Calculations on tetragonal In4AgCuNi6 (space group I4/mmm) with DFT (r2SCAN) yield a density ρ of 9.600 g cm⁻³, an average distance from each atom to its closest neighbor of 2.624 Å, a lattice constant a of 4.433 Å and an average In-site bond length (8 nearest neighbors) of 2.673 Å. Calculations on orthorhombic Ta2NaAgO6 (space group Amm2) with DFT-PBEsol yield a density ρ of 7.926 g cm⁻³, an average distance from each atom to its closest neighbor of 2.134 Å, a lattice constant a of 7.905 Å, a b-axis lattice constant of 5.587 Å, a unit cell dimension c of 5.587 Å and an average Ag-site bond length (12 nearest neighbors) of 2.811 Å. With HSE06+D3, we obtain for monoclinic P2TeO8 (space group C2/m) a density ρ of 3.175 g cm⁻³, an average distance from each atom to its closest neighbor of 1.562 Å, a lattice constant a of 7.657 Å, a b-axis lattice constant of 9.219 Å, a unit cell dimension c of 5.033 Å and a β (conventional cell) of 110.8 deg. Calculations on Y2Co2CPb2 (space group C2/m) with DFT-PBEsol yield a density ρ of 9.110 g cm⁻³, an average distance from each atom to its closest neighbor of 2.229 Å, a lattice constant a of 11.30 Å, a b-axis lattice constant of 3.822 Å, a unit cell dimension c of 7.350 Å and a β (conventional cell) of 124.0 deg. With DFT-PBEsol, we obtain for tetragonal InNi2Gd2 (space group P4/mbm) a density ρ of 9.314 g cm⁻³, an average distance from each atom to its closest neighbor of 2.695 Å, a lattice constant a of 7.308 Å, a unit cell dimension c of 3.650 Å and a mean first-shell distance at the Ni site of 2.493 Å. Calculations on ScNi2Ga7 (space group I4/mmm) with DFT (r2SCAN) yield a density ρ of 6.930 g cm⁻³, an average distance from each atom to its closest neighbor of 2.498 Å, a lattice constant a of 4.057 Å, a unit cell dimension c of 18.93 Å and an average Ni-site bond length (8 nearest neighbors) of 2.440 Å. Calculations on Ga3AlSb4 (space group Cm) with DFT (r2SCAN) yield a density ρ of 5.167 g cm⁻³, an average distance from each atom to its closest neighbor of 2.657 Å, a lattice constant a of 16.14 Å, a b-axis lattice constant of 4.335 Å, a unit cell dimension c of 7.502 Å and a β (conventional cell) of 117.7 deg. Calculations on orthorhombic PtNiHf5Ti (space group Pmm2) with DFT (r2SCAN) yield a density ρ of 13.37 g cm⁻³, an average distance from each atom to its closest neighbor of 2.701 Å, a lattice constant a of 5.328 Å, a b-axis lattice constant of 5.351 Å, a unit cell dimension c of 5.202 Å and an average Hf-site bond length (14 nearest neighbors) of 3.076 Å. With DFT (r2SCAN), we obtain for Ag3Pt3NiSn (space group Amm2) a density ρ of 14.06 g cm⁻³, an average distance from each atom to its closest neighbor of 2.734 Å, a lattice constant a of 3.846 Å, a b-axis lattice constant of 7.985 Å, a unit cell dimension c of 8.357 Å and an average Ag-site bond length (12 nearest neighbors) of 2.843 Å. Calculations on orthorhombic AlBa2P2 (space group Cmc21) with DFT (r2SCAN) yield a density ρ of 3.940 g cm⁻³, an average distance from each atom to its closest neighbor of 2.714 Å, a lattice constant a of 4.202 Å, a b-axis lattice constant of 15.82 Å, a unit cell dimension c of 9.222 Å and an average Al-site bond length (3 nearest neighbors) of 2.390 Å. Calculations on orthorhombic MoVTi2Se8 (space group Pmm2) with r²SCAN+rVV10 yield a density ρ of 5.650 g cm⁻³, an average distance from each atom to its closest neighbor of 2.530 Å, a lattice constant a of 3.401 Å, a b-axis lattice constant of 12.79 Å, a unit cell dimension c of 5.907 Å and an average Se-site bond length (3 nearest neighbors) of 2.536 Å. With DFT (r2SCAN), we obtain for Zn4Hg2S5Se (space group P3m1) a density ρ of 5.651 g cm⁻³, an average distance from each atom to its closest neighbor of 2.389 Å, a lattice constant a of 3.931 Å, a unit cell dimension c of 19.80 Å and an average Zn-site bond length (4 nearest neighbors) of 2.371 Å. Calculations on cubic BiBa2AsO6 (space group Fm-3m) with DFT-PBEsol yield a density ρ of 7.566 g cm⁻³, an average distance from each atom to its closest neighbor of 2.128 Å, a lattice constant a of 8.314 Å and an average As-site bond length (6 nearest neighbors) of 1.871 Å. Calculations on monoclinic CdLi2SiS2Se2 (space group Pc) with DFT (r2SCAN) yield a density ρ of 3.534 g cm⁻³, an average distance from each atom to its closest neighbor of 2.296 Å, a lattice constant a of 6.834 Å, a b-axis lattice constant of 7.946 Å, a unit cell dimension c of 7.942 Å and a β (conventional cell) of 124.9 deg. Calculations on cubic BiBa2PO6 (space group Fm-3m) with DFT-PBEsol yield a density ρ of 7.574 g cm⁻³, an average distance from each atom to its closest neighbor of 2.031 Å, a lattice constant a of 8.121 Å and an average P-site bond length (6 nearest neighbors) of 1.747 Å. With hybrid DFT (HSE06), we obtain for orthorhombic Cd2Zn2S3Se (space group Pmm2) a density ρ of 4.716 g cm⁻³, an average distance from each atom to its closest neighbor of 2.427 Å, a lattice constant a of 4.035 Å, a b-axis lattice constant of 8.030 Å, a unit cell dimension c of 5.768 Å and an average Zn-site bond length (4 nearest neighbors) of 2.399 Å.